Simulation summary

Within DFT-LDA, tetragonal ordered Ba0.5Ca0.5TiO3 (P4/mmm, No. 123) is found to have an atomic volume of 11.7 Å³ per atom.